RPBE predicts that SrAl₂ZrO₆ (Imm2) ((001) biaxial strain, ε = +1.6%) has a mean electron effective mass of 1.28 electron masses.